[r2SCAN] chalcopyrite magnesium silicon nitride: average volume per atom = 11 Å³/atom
[LDA] In2SbBi (P4mm), (110) biaxial strain, ε = +1.2%: average volume per atom = 29 Å³/atom
[GFN1-xTB (tight binding)] ordered Ga0.5Al0.5P (Cm), (001) biaxial strain, ε = +1.6%: average volume per atom = 22 Å³/atom
[PBEsol] Ti7C3N4 (R3m), (11-20) biaxial strain, ε = +1.5%: average volume per atom = 10 Å³/atom
[PET-MAD-S 1.6 (machine-learned potential)] Ga2PSb (P-4m2): average volume per atom = 24 Å³/atom
[rigid-ion Morse (force field)] SrFe2ZrO6 (P4/mmm), P = 4 GPa: average volume per atom = 11 Å³/atom
[PBE+U] SrCrSi2O7 (Cmcm): average volume per atom = 13 Å³/atom
[PET-OMAD-S (machine-learned potential)] K2Pd3Se4 (Fddd): average volume per atom = 25 Å³/atom